Within r2SCAN meta-GGA, an extra Nb atom in amorphous TaN (relaxed from the largest voids, mean over sites) (remark: not checked against measurements; a learned potential made the glass) is found to have a heat of solution relative to bulk Nb of 0.25 eV.